Task: estimate the r2SCAN+rVV10 result for ZrO2:La (Pca2₁, 6.25% cation-site substitution, 1.56% of O sites vacant for charge balance) ((111) film, 0% epitaxial strain, one Zr30La2O63 SQS supercell).
Answer: average Born effective charge of La 4.31 e, average Born effective charge of Zr 5.35 e and average Born effective charge of O -2.68 e